At the r2SCAN+rVV10 level, GaSr3Zn (Cmcm) shows a mean Bader basin volume (Sr) of 26.2 Å³, a mean Bader basin volume (Zn) of 42.4 Å³ and a mean Bader basin volume (Ga) of 46.3 Å³.
At the r2SCAN+rVV10 level, Bi8Rh3Y4 (P-4m2) shows a mean Bader basin volume (Y) of 16.8 Å³, a mean Bader basin volume (Rh) of 21.3 Å³ and a mean Bader basin volume (Bi) of 32.0 Å³.
At the r2SCAN level, CaNi2P4 (I4/mmm) shows a mean Bader basin volume (Ca) of 14.1 Å³, a mean Bader basin volume (Ni) of 13.2 Å³ and a mean Bader basin volume (P) of 18.5 Å³.
According to r2SCAN, Ga3Pt5 (Cmmm) has a mean Bader basin volume (Pt) of 17.5 Å³ and a mean Bader basin volume (Ga) of 10.4 Å³.
At the r2SCAN level, CeGaPd (Pnma) shows a mean Bader basin volume (Ce) of 21.1 Å³, a mean Bader basin volume (Pd) of 23.2 Å³ and a mean Bader basin volume (Ga) of 18.5 Å³.
At the r2SCAN level, Pd6ScSn2 (C2/m) shows a mean Bader basin volume (Sc) of 10.1 Å³, a mean Bader basin volume (Pd) of 17.5 Å³ and a mean Bader basin volume (Sn) of 17.1 Å³.
At the r2SCAN+rVV10 level, C10H12N2O6SZn (C2/c) shows a mean Bader basin volume (N) of 13.1 Å³, a mean Bader basin volume (H) of 4.5 Å³, a mean Bader basin volume (Zn) of 9.1 Å³, a mean Bader basin volume (C) of 10.1 Å³, a mean Bader basin volume (O) of 16.7 Å³ and a mean Bader basin volume (S) of 3.7 Å³.
According to r2SCAN, O4PSn (P2_1/c) has a mean Bader basin volume (Sn) of 16.0 Å³, a mean Bader basin volume (P) of 2.8 Å³ and a mean Bader basin volume (O) of 15.3 Å³.
At the r2SCAN+U+rVV10 level, MgMnCl6 (C2) shows a mean Bader basin volume (Mg) of 5.3 Å³, a mean Bader basin volume (Mn) of 8.3 Å³ and a mean Bader basin volume (Cl) of 28.4 Å³.
According to r2SCAN, Au2CoLa8Rh (P2/m) has a mean Bader basin volume (La) of 29.3 Å³, a mean Bader basin volume (Co) of 28.3 Å³, a mean Bader basin volume (Rh) of 34.7 Å³ and a mean Bader basin volume (Au) of 40.7 Å³.
At the r2SCAN level, InMgPd4Sc2 (P4/mmm) shows a mean Bader basin volume (Sc) of 10.5 Å³, a mean Bader basin volume (Mg) of 5.7 Å³, a mean Bader basin volume (Pd) of 23.2 Å³ and a mean Bader basin volume (In) of 17.7 Å³.
According to r2SCAN+rVV10, AlBi2La (P6/mmm) has a mean Bader basin volume (La) of 24.3 Å³, a mean Bader basin volume (Al) of 18.9 Å³ and a mean Bader basin volume (Bi) of 37.7 Å³.
According to r2SCAN+rVV10, InSbSn (R3m) has a mean Bader basin volume (In) of 26.5 Å³, a mean Bader basin volume (Sn) of 27.8 Å³ and a mean Bader basin volume (Sb) of 32.9 Å³.
According to r2SCAN, Li3RhF6 (R-3) has a mean Bader basin volume (Li) of 3.1 Å³, a mean Bader basin volume (Rh) of 12.0 Å³ and a mean Bader basin volume (F) of 13.9 Å³.
According to r2SCAN, P2Pd2Y (I4/mmm) has a mean Bader basin volume (Y) of 14.9 Å³, a mean Bader basin volume (Pd) of 16.8 Å³ and a mean Bader basin volume (P) of 16.9 Å³.
At the r2SCAN level, MgZr2 (Cmcm) shows a mean Bader basin volume (Mg) of 9.4 Å³ and a mean Bader basin volume (Zr) of 29.9 Å³.
At the r2SCAN level, Au3BaGe (P4/nmm) shows a mean Bader basin volume (Ba) of 25.4 Å³, a mean Bader basin volume (Au) of 25.0 Å³ and a mean Bader basin volume (Ge) of 17.2 Å³.
According to r2SCAN+rVV10, B2H14N2Ra (Pnc2) has a mean Bader basin volume (Ra) of 30.2 Å³, a mean Bader basin volume (B) of 3.7 Å³, a mean Bader basin volume (N) of 19.4 Å³ and a mean Bader basin volume (H) of 8.1 Å³.
According to r2SCAN, Nb5Cr4Mn (P4/mmm) has a mean Bader basin volume (Nb) of 15.5 Å³, a mean Bader basin volume (Cr) of 13.9 Å³ and a mean Bader basin volume (Mn) of 14.6 Å³.
According to r2SCAN, BiNb6Te8 (P-3) has a mean Bader basin volume (Bi) of 33.7 Å³, a mean Bader basin volume (Nb) of 16.2 Å³ and a mean Bader basin volume (Te) of 29.6 Å³.
At the r2SCAN+rVV10 level, Cl4O2OsRb2 (I4/mmm) shows a mean Bader basin volume (Rb) of 26.4 Å³, a mean Bader basin volume (Os) of 11.8 Å³, a mean Bader basin volume (O) of 18.5 Å³ and a mean Bader basin volume (Cl) of 29.5 Å³.
At the r2SCAN level, Ga4Ta2Zr (I4/mmm) shows a mean Bader basin volume (Zr) of 15.8 Å³, a mean Bader basin volume (Ta) of 16.5 Å³ and a mean Bader basin volume (Ga) of 17.4 Å³.
According to r2SCAN, IrO8Sc2Y (Cmmm) has a mean Bader basin volume (Y) of 12.4 Å³, a mean Bader basin volume (Sc) of 8.6 Å³, a mean Bader basin volume (Ir) of 10.1 Å³ and a mean Bader basin volume (O) of 13.8 Å³.
According to r2SCAN, Al4In3MgSr2 (P-4m2) has a mean Bader basin volume (Sr) of 21.0 Å³, a mean Bader basin volume (Mg) of 8.3 Å³, a mean Bader basin volume (In) of 34.8 Å³ and a mean Bader basin volume (Al) of 24.0 Å³.
According to r2SCAN, Al4Pd3Sr2Zn (P-4m2) has a mean Bader basin volume (Sr) of 18.5 Å³, a mean Bader basin volume (Pd) of 31.5 Å³, a mean Bader basin volume (Zn) of 22.2 Å³ and a mean Bader basin volume (Al) of 12.1 Å³.
According to r2SCAN, Cu4Pd8Sr (I4/mmm) has a mean Bader basin volume (Sr) of 16.4 Å³, a mean Bader basin volume (Pd) of 16.9 Å³ and a mean Bader basin volume (Cu) of 11.8 Å³.
According to r2SCAN+U, Co2P3O10 (P-1) has a mean Bader basin volume (Co) of 9.9 Å³, a mean Bader basin volume (P) of 2.9 Å³ and a mean Bader basin volume (O) of 16.2 Å³.
According to r2SCAN, Ca3Sr11 (Immm) has a mean Bader basin volume (Sr) of 50.8 Å³ and a mean Bader basin volume (Ca) of 68.2 Å³.
According to r2SCAN, Ga3OZr5 (P6_3/mcm) has a mean Bader basin volume (Zr) of 15.7 Å³, a mean Bader basin volume (Ga) of 23.5 Å³ and a mean Bader basin volume (O) of 11.3 Å³.
At the r2SCAN+rVV10 level, Cs5KH6 (C2/m) shows a mean Bader basin volume (Cs) of 41.7 Å³, a mean Bader basin volume (K) of 25.4 Å³ and a mean Bader basin volume (H) of 20.0 Å³.
At the r2SCAN+rVV10 level, AcLa3Rb4Se8 (R-3m) shows a mean Bader basin volume (Rb) of 29.3 Å³, a mean Bader basin volume (La) of 22.6 Å³, a mean Bader basin volume (Ac) of 25.9 Å³ and a mean Bader basin volume (Se) of 42.0 Å³.
According to r2SCAN, FeMoZr (Amm2) has a mean Bader basin volume (Zr) of 14.9 Å³, a mean Bader basin volume (Mo) of 19.4 Å³ and a mean Bader basin volume (Fe) of 15.6 Å³.